Calculated properties

We ran r²SCAN on B2 RuGa in Pm-3m and found that its stiffness matrix element C44 is 123.8 GPa, its orientationally averaged unscreened plasma frequency is 7.587 eV, its orientation-averaged ρλ product is 5.849 10⁻¹⁶ Ω m², its Poisson's ratio (Voigt–Reuss–Hill average) is 0.300, its polycrystalline longitudinal sound velocity is 5.897 km/s and its aggregate shear-wave velocity V_S is 3.153 km/s.